Calculated properties

low-density amorphous InGaZnO4 (5.24 g/cm³), O atom (bonded to 1 In, 1 Ga and 1 Zn; 3.06 Å from the defect) at an O vacancy holding one H (charge -1; as H on metal; the missing O was bonded to 2 Ga and 2 Zn; nearest metals Ga at 1.8 Å, Zn at 2.5 Å, Ga at 2.9 Å, In at 3.3 Å and Zn at 3.5 Å); HSE06 on r2SCAN geometries (remark: such values missed their lab check; a learned potential made the glass; it may ionize in a larger cell; metals trap two of the electrons, and in HSE06 such forms are almost never as stable as charge +1; includes a lasting rearrangement of the glass); ¹⁷O QCC (C_Q) 5.12 MHz
non-crystalline Ga-Zn oxide of metal composition Ga:Zn = 1:5, O atom (bonded to 4 Zn; 2.87 Å from the defect) (the lower in coupling of 2 such) at an O vacancy holding two H (charge +2; as one H on metal and a hydroxyl; the missing O was bonded to 2 Ga and 1 Zn; nearest metals Ga at 1.4 Å, Zn at 1.9 Å, Ga at 2.3 Å, Zn at 3.6 Å and Zn at 3.6 Å); LAK on r2SCAN geometries (remark: such values missed their lab check; a learned potential made the glass; includes a lasting rearrangement of the glass; the sign means little, as η is near 1); ¹⁷O QCC (C_Q) -1.77 MHz
In-Ga-Zn oxide (amorphous, 1:1:4 metal atomic ratio), O atom (bonded to 2 In and 1 Zn; 3.21 Å from the defect) at an O vacancy holding one H (charge +1; as H on metal; the missing O was bonded to 1 In and 2 Zn; nearest metals Zn at 1.8 Å, In at 2.0 Å, Zn at 3.0 Å, Zn at 3.1 Å and Ga at 3.1 Å); r²SCAN (remark: such values missed their lab check; a learned potential made the glass); ¹⁷O QCC (C_Q) 6.21 MHz; EFG asymmetry parameter η 0.51
amorphous In-Zn oxide (In:Zn = 5:1), O atom (of a hydroxyl; neighbours In at 2.19 Å (which has 5 O), In at 2.24 Å (6 O), In at 2.32 Å (3 O); H at 1.008 Å; 1.01 Å from the defect) at interstitial H (charge -1; as a hydroxyl; nearest metals In at 2.4 Å, In at 2.6 Å, In at 2.6 Å, In at 2.9 Å and In at 3.0 Å); r²SCAN (remark: such values missed their lab check; a learned potential made the glass; it may ionize in a larger cell; metals trap two of the electrons, and in HSE06 such forms are almost never as stable as charge +1; includes a lasting rearrangement of the glass); ¹⁷O QCC (C_Q) 4.69 MHz; EFG asymmetry parameter η 0.74
In-Ga-Zn oxide (amorphous, 5:1:6 metal atomic ratio), O atom (bonded to 1 In, 1 Ga and 1 Zn; to 1 In, 1 Ga and 2 Zn without the defect; 2.90 Å from the defect) at interstitial H (charge -1; as a hydroxyl; nearest metals Zn at 2.3 Å, Zn at 2.3 Å, Zn at 2.5 Å, In at 2.6 Å and Ga at 2.7 Å); HSE06 on r2SCAN geometries (remark: such values missed their lab check; a learned potential made the glass; it may ionize in a larger cell; metals trap two of the electrons, and in HSE06 such forms are almost never as stable as charge +1; includes a lasting rearrangement of the glass); ¹⁷O QCC (C_Q) 5.36 MHz
In-Ga-Zn oxide (amorphous, 1:3:6 metal atomic ratio), O atom (bonded to 1 Ga and 2 Zn; to 1 Ga and 3 Zn without the defect; 2.60 Å from the defect) at interstitial H (charge +1; as a hydroxyl; nearest metals Zn at 2.4 Å, Zn at 2.5 Å, Zn at 2.6 Å, Zn at 2.8 Å and Zn at 2.9 Å); LAK on r2SCAN geometries (remark: such values missed their lab check; a learned potential made the glass; includes a lasting rearrangement of the glass); ¹⁷O QCC (C_Q) 4.93 MHz